With HSE06+D3, we obtain for triclinic C₆H₆AlIO₂ in #2 (at 2 GPa) (remark: doubtful) an effective mass of electrons of 2.57 m0.

With r2SCAN+D3(BJ), we obtain for rhombohedral platinum palladium sulfide (Pt₃PdS₈) in #166 an effective mass of electrons of 0.37 m0.

With r²SCAN, we obtain for trigonal indium cadmium gallium fluoride (InCdGaF₆) in #149 an effective mass of electrons of 0.52 m0.

With HSE06, we obtain for monoclinic Co1 Cs2 F1 S1 Se1 in #8 (ε_[112̄0] = -1%, uniaxial) (remark: doubtful) an effective mass of electrons of 0.75 m0.